Calculated properties

unmodified WO3(001) in the monoclinic phase, ordered monolayer of the phosphonic acid C18H39O3P (R-PO(OH)2 → RPO3H* + H*, R = octadecyl, H* on a surface anion), 3.69 molecules per nm², 2 per cell | rev-vdW-DF2 (remark: this kind of calculation missed its lab check; such changes were mostly too negative; protons moved, so the layer isn't quite the equation's product) | change in work function on coating (the step in the vacuum level, with no band bending): -1.99 eV
bare rutile TiO2(110), ordered monolayer of the phosphonic acid C12H27O3P (R-PO(OH)2 → RPO3H* + H*, R = dodecyl, H* on a surface anion), 5.23 molecules per nm², 2 per cell | optB88-vdW on rev-vdW-DF2 geometries (remark: this kind of calculation missed its lab check; sensitive to the slab's thickness; such changes were mostly too negative; not every molecule is bonded to the surface; protons moved, so the layer isn't quite the equation's product) | change in work function on coating (the step in the vacuum level, with no band bending): -1.59 eV
Al2O3(0001) (α phase, clean surface), ordered monolayer of the sulfonic acid C8H18O3S (R-SO3H → RSO3* + H*, R = octyl, H* on a surface anion), 2.56 molecules per nm², 1 per cell | BEEF-vdW on rev-vdW-DF2 geometries (remark: this kind of calculation missed its lab check; such changes were mostly too negative) | change in work function on coating (the step in the vacuum level, with no band bending): -0.29 eV
bare Mo(110) surface, ordered monolayer of the phosphonic acid C12H27O3P (R-PO(OH)2 → RPO3H* + ½ H2, R = dodecyl), 3.58 molecules per nm², 1 per cell | optB88-vdW on rev-vdW-DF2 geometries (remark: this kind of calculation missed its lab check; such changes were mostly too negative; noisy by about 0.05 eV) | change in work function on coating: -1.69 eV